First-principles data

| crystal | space group | method | R at λ = 450 nm [%] | R at λ = 550 nm [%] | R at λ = 633 nm [%] | R at λ = 650 nm [%] |
|---|---|---|---|---|---|---|
| La2Cu2Ge3 | Cmcm | r²SCAN | 50 | 51 | 52 | 52 |
| AlGeMo | P3₂12 | r²SCAN | 47 | 45 | 45 | 45 |
| Ge₃Ir₂Sr₃ | Cmcm | r²SCAN | 38 | 43 | 45 | 45 |
| TiOs3Be8 | P3m1 | r²SCAN | 54 | 54 | 54 | 55 |
| Ag₂InMg₄Pd | R-3m | r²SCAN | 79 | 82 | 80 | 79 |
| SrCu3Zn2 | Cmcm | r²SCAN | 65 | 71 | 75 | 75 |
| Ca₂PtZn | P2₁/m | r²SCAN | 48 | 51 | 50 | 50 |
| Al₂LaPt₄Zn | R-3m | r²SCAN | 51 | 67 | 69 | 69 |
| AsNi₂Se₂ | P6₃/mmc | r2SCAN+rVV10 | 62 | 57 | 57 | 56 |
| Mg6ZnIn5 | P2/m | r²SCAN | 83 | 84 | 79 | 77 |
| MnRhZn₂ | Fm-3m | r²SCAN | 60 | 56 | 55 | 56 |
| ZrZnGe2 | P4/nmm | r²SCAN | 51 | 53 | 56 | 57 |
| In₄Y₃Zn₂ | C2/m | r²SCAN | 52 | 50 | 49 | 49 |
| MoPt₃Rh | Cm | r²SCAN | 70 | 69 | 69 | 69 |
| HoPdSn | P-62m | r²SCAN | 43 | 47 | 56 | 58 |
| AlIr₂Sc | Fm-3m | r²SCAN | 32 | 61 | 61 | 60 |